Calculated properties

Ga3PNSb (space group Cm, monoclinic)
functional: PBEsol
V/N: 18.9 Å^3/atom